Hf3Te2 [I4/mmm], Bi substituting for Hf (13-fold site), 1 in 15 by r2SCAN+D3(BJ) → substitution energy 1.51 eV
MgSc2InN [P4/mmm, tetragonal], oxygen on the nitrogen site (ON), 1 out of 8 by DFT-LDA (remark: doubtful: it includes the strain energy of another functional's geometry) → substitution energy -2.49 eV
CaRh2GaSi [I4mm, tetragonal], aluminum on the gallium site (AlGa), 1 out of 5 by r2SCAN+D3(BJ) → substitution energy -0.03 eV
Ca2Rh4Sn3Sb [C222, orthorhombic], bismuth on the tin site (BiSn) (4-fold site), 1 out of 9 by optB88-vdW (remark: doubtful: it includes the strain energy of another functional's geometry) → substitution energy 0.82 eV
Pt2Si [I4/mmm, tetragonal], tin on the platinum site (SnPt), 1 out of 16 by HSE06 hybrid DFT (remark: doubtful) → substitution energy 3.53 eV
Ti5Al11 [P4mm, tetragonal], lead on the aluminum site (PbAl) (site 7 of 7), 1 out of 22 by r2SCAN meta-GGA → substitution energy 1.71 eV
MgIn7 [Fm-3m, cubic], aluminum on the magnesium site (AlMg), 1 out of 4 by PET-OMAD-S (machine-learned potential) → substitution energy 0.71 eV
hR24-WB3 [R-3m, rhombohedral], phosphorus on the boron site (PB), 1 out of 24 by HSE06 hybrid DFT (remark: doubtful: it includes the strain energy of another functional's geometry) → substitution energy 2.76 eV
NbW4Mo [C2/m, monoclinic], zirconium on the tungsten site (ZrW) (next to 2 Mo, 1 Nb and 5 W), 1 out of 24 by MACE-MPA-0 (machine-learned potential) → substitution energy 0.29 eV
1T-HfTe2 [P-3m1], Al substituting for Hf, 1 in 9 by HSE06 hybrid DFT (remark: doubtful: it includes the strain energy of another functional's geometry) → substitution energy 2.32 eV
IrRhCoCu [P3m1, trigonal], platinum on the cobalt site (PtCo), 1 out of 9 by BEEF-vdW (remark: doubtful: it includes the strain energy of another functional's geometry) → substitution energy 0.20 eV
LiTiIrSi [F-43m, cubic], calcium on the lithium site (CaLi), 1 out of 16 by DFT-LDA (remark: doubtful: it includes the strain energy of another functional's geometry) → substitution energy 2.62 eV